Simulation summary

Task: estimate the DD-RSH-CAM result for rhodium incorporated on the tantalum sublattice in orthorhombic Ta3N5 (8f position, CN = 6 (N), average neighbour distance 2.09 Å) (remark: less sure for a partly filled d or f shell; a charge may not be stable).
Answer: transition level above valence band (+4/+3) 0.63 eV, transition level below conduction band (+4/+3) 1.68 eV, transition level above valence band (+3/+2) 0.69 eV and transition level below conduction band (+3/+2) 1.62 eV